DFT results

Crystal & Symmetry & Functional & Distance to the next valence band [eV] \\
\hline
BaNb$_{2}$O$_{4}$ & Pbcm & r²SCAN & 0.37 \\
NaSrInAs$_{2}$ & C2/m & r2SCAN+rVV10 & 0.12 \\